Simulation summary

| Formula | Space group | Method | Volume [Å³/atom] |
|---|---|---|---|
| ZrPt<sub>2</sub>In<sub>5</sub> | #139 | DFT-PBEsol | 19.7 |